Calculated properties

[r2SCAN+U (on a learned potential's structures, which DFT didn't relax again where its forces were small, with any size correction from that potential's own relaxations)] praseodymium chromium fluoride PrCrF6 (space group Fm-3m): F vacancy migration barrier along the lowest-energy path = 0.77 eV
[r2SCAN+U (on a learned potential's structures, which DFT didn't relax again where its forces were small, with any size correction from that potential's own relaxations)] lithium tungsten fluoride Li2WF6 (space group P-31m) (remark: here with no correction for the supercell's size): F vacancy migration barrier along the lowest-energy path = 0.367 eV